DFT results

- KScP$_2$Se$_7$ [C2, monoclinic]: r2SCAN+rVV10 VB1–VB2 splitting 0.05 eV
- Rb4MgCdSn2 [C2/m]: r2SCAN VB1–VB2 splitting 0.33 eV